Calculated properties

Q: What does r²SCAN+D3(BJ) give for 1T-zirconium disulfide (#164)?
A: The arithmetic mean of the Voigt and Reuss shear moduli is 25.94 GPa, the modulus of elasticity (Hill average) is 63.36 GPa, the c11 is 143.2 GPa, the c12 is 28.22 GPa, the c13 is 8.37 GPa and the c33 is 37.94 GPa.